Simulation summary

DD-PBE0 on HSE06 geometries predicts that the (Fe_{Ga}–Cd_{Ga}) defect complex in hexagonal GaN (charge -1, spin 5/2, about Cs symmetry, nucleus: Cd with 4 N at 2.17 to 2.19 Å, part of the defect, 3.19 Å from the atom with the most spin) (remark: the isotropic part lacks core polarization) has an A_iso(¹¹¹Cd) of -4.47 MHz and a ¹¹¹Cd dipolar hyperfine constant A_dip (A∥ = A_iso + 2A_dip) of -1.85 MHz.